First-principles data

Crystal  Space group  Method  Magnetic moment [μB/atom]
NbCo2  P63/mmc  PBEsol  0.3